## clean, 2×1-reconstructed (001) face of silicon, band of the wag of SiH2 bonded to Ge and Si (mixed with the twist of SiH2 bonded to Ge and Si; one mode per cell) at the reacting site after the step Si2H6(g) → Si2H5* + H* (at the two atoms of one dimer (bare Si and bare Ge)), in-plane cell area of 2.4 nm²
r2SCAN+rVV10 results
remark: not checked against measurements; the product may have lower forms
surface-normal component of the infrared intensity per cell: 2.1 km/mol